{"compound": "orthorhombic InB2AlP4", "space_group": "Amm2", "system": "uniaxial strain ∥ [001]: +2%", "method": "PET-MAD-S 1.6+D3(BJ) (machine-learned potential)", "E_strained − E_unstrained [meV/atom]": 3.880, "uniaxial stress (+ tensile, − compressive) [GPa]": 3.762}
{"compound": "Ti8CN7", "space_group": "Cmmm", "system": "+3% biaxial strain in the (001) plane, other dimensions held", "method": "GFN1-xTB (tight binding)", "E_strained − E_unstrained [meV/atom]": 27.15, "average in-plane normal stress (+ tensile, − compressive) [GPa]": 13.88}
{"compound": "trigonal Mg2ZnO3", "space_group": "P-3m1", "system": "+2% biaxial strain parallel to (0001)", "method": "revPBE+U+D4", "E_strained − E_unstrained [meV/atom]": 6.459, "average in-plane normal stress (+ tensile, − compressive) [GPa]": 4.330}
{"compound": "monoclinic InGa3Al2N6", "space_group": "Cm", "system": "-1% biaxial strain parallel to (001)", "method": "PET-OMat-S+D3(BJ) (machine-learned potential)", "E_strained − E_unstrained [meV/atom]": 2.367, "average in-plane normal stress (+ tensile, − compressive) [GPa]": -3.280}
{"compound": "orthorhombic Al5PAs3Sb", "space_group": "Imm2", "system": "+1.2% biaxial strain parallel to (001)", "method": "GFN1-xTB (tight binding)", "E_strained − E_unstrained [meV/atom]": 1.512, "average in-plane normal stress (+ tensile, − compressive) [GPa]": 0.894}
{"compound": "orthorhombic W3MoGeSi7", "space_group": "Imm2", "system": "+2.4% biaxial strain parallel to (001)", "method": "PET-OMat-S (machine-learned potential)", "E_strained − E_unstrained [meV/atom]": 20.74, "average in-plane normal stress (+ tensile, − compressive) [GPa]": 9.740}
{"compound": "K2Sb2Al2O7", "space_group": "P-3m1", "system": "+1.2% shear strain between [1-100] and [0001]", "method": "r2SCAN+D3(BJ)-ATM", "E_strained − E_unstrained [meV/atom]": 0.102, "tangential stress [GPa]": 0.162}
{"compound": "WMo", "space_group": "Cmmm", "system": "+1.5% biaxial strain in the (010) plane", "method": "LAK", "remark": "doubtful", "E_strained − E_unstrained [meV/atom]": 10.01}
{"compound": "α-manganese(II) sulfate", "system": "uniaxial strain ∥ [010]: +0.8%", "method": "SevenNet-0 (machine-learned potential)", "E_strained − E_unstrained [meV/atom]": 0.142, "uniaxial stress (+ tensile, − compressive) [GPa]": 0.434}
{"compound": "tetragonal molybdenum iron boride (Mo2FeB2)", "space_group": "P4/mbm", "system": "+2% strain along the [100] axis, no transverse cell relaxation", "method": "SevenNet-0 (machine-learned potential)", "E_strained − E_unstrained [meV/atom]": 4.813, "uniaxial stress (+ tensile, − compressive) [GPa]": 7.208}
{"compound": "orthorhombic ordered PtGe0.25Si0.75", "space_group": "Pmc2_1", "system": "uniaxial strain ∥ [010]: -2%", "method": "PBE", "E_strained − E_unstrained [meV/atom]": 3.356, "uniaxial stress (+ tensile, − compressive) [GPa]": -3.208}
{"compound": "monoclinic SiGe2N4", "space_group": "P2_1/m", "system": "+3% biaxial strain parallel to (010)", "method": "PET-OMat-S (machine-learned potential)", "E_strained − E_unstrained [meV/atom]": 27.77, "average in-plane normal stress (+ tensile, − compressive) [GPa]": 11.86}
{"compound": "rhombohedral In3Ga2Al2P7", "space_group": "R3m", "system": "+1.2% biaxial strain parallel to (10-10)", "method": "PET-OMat-S (machine-learned potential)", "E_strained − E_unstrained [meV/atom]": 2.820, "average in-plane normal stress (+ tensile, − compressive) [GPa]": 1.619}
{"compound": "Mn4InAlB4", "space_group": "Cmmm", "system": "+1.5% shear strain between [001] and [100]", "method": "PET-OMat-S (machine-learned potential)", "E_strained − E_unstrained [meV/atom]": 0.922, "tangential stress [GPa]": 2.023}
{"compound": "trigonal K2PtC2", "space_group": "P-3m1", "system": "+3% strain along the [11-20] axis, no transverse cell relaxation", "method": "r²SCAN", "E_strained − E_unstrained [meV/atom]": 2.685, "uniaxial stress (+ tensile, − compressive) [GPa]": 1.181}
{"compound": "Nd2CuO4", "space_group": "I4/mmm", "system": "+1.5% uniaxial strain along [100]", "method": "PET-OMat-S (machine-learned potential)", "E_strained − E_unstrained [meV/atom]": 1.383, "uniaxial stress (+ tensile, − compressive) [GPa]": 2.081}
{"compound": "rocksalt thallium(I) bromide", "system": "uniaxial strain ∥ [001]: +1.2%", "method": "PBEsol", "E_strained − E_unstrained [meV/atom]": 0.654, "uniaxial stress (+ tensile, − compressive) [GPa]": 0.511}
{"compound": "Ca2TiSiO6", "space_group": "Fm-3m", "system": "+4.5% biaxial strain in the (001) plane", "method": "PET-OMat-S (machine-learned potential)", "E_strained − E_unstrained [meV/atom]": 42.13, "average in-plane normal stress (+ tensile, − compressive) [GPa]": 13.16}
{"compound": "cubic BaMoO3", "system": "+1% biaxial strain parallel to (110)", "method": "MACE-MPA-0 (machine-learned potential)", "E_strained − E_unstrained [meV/atom]": 1.875, "average in-plane normal stress (+ tensile, − compressive) [GPa]": 2.091}
{"compound": "BiSb3Se6", "system": "two-dimensional crystal, under an in-plane biaxial strain of +1.5%", "method": "PBEsol", "E_strained − E_unstrained [meV/atom]": 3.318, "average in-plane stress (tensile positive) [N/m]": 1.254}
{"compound": "Ge7Si3", "space_group": "R3m", "system": "-2% uniaxial strain along [11-20]", "method": "PET-OMAD-S (machine-learned potential)", "E_strained − E_unstrained [meV/atom]": 3.265, "uniaxial stress (+ tensile, − compressive) [GPa]": -2.385}
{"compound": "Mn6IrPd", "space_group": "P-6m2", "system": "-1.6% uniaxial strain along [0001]", "method": "PET-OMAD-S (machine-learned potential)", "E_strained − E_unstrained [meV/atom]": 3.881, "uniaxial stress (+ tensile, − compressive) [GPa]": -6.867}
{"compound": "monoclinic ordered Zr0.25Ti0.75O2", "space_group": "Cm", "system": "-3% biaxial strain parallel to (010)", "method": "SevenNet-0+D3(BJ) (machine-learned potential)", "E_strained − E_unstrained [meV/atom]": 20.96, "average in-plane normal stress (+ tensile, − compressive) [GPa]": -9.726}
{"compound": "hexagonal LaAgO2", "space_group": "P-6m2", "system": "-1.5% biaxial strain parallel to (0001)", "method": "PBEsol+D3", "remark": "doubtful: it includes the strain energy of another functional's geometry", "E_strained − E_unstrained [meV/atom]": -8.339}